First-principles data

SrBi3O4Cl3 in I4mm | r²SCAN+rVV10 shifted to the HSE06 gap | theoretical absorption onset relative to the band gap 0.49 eV | lowest photon energy with direct absorption coefficient α_dir ≥ 10 μm⁻¹ 4.47 eV | α at 589 nm (direct transitions only) 0.00 per μm | theoretical maximum power conversion efficiency of a 0.5 μm thick solar cell from direct absorption 12.1 %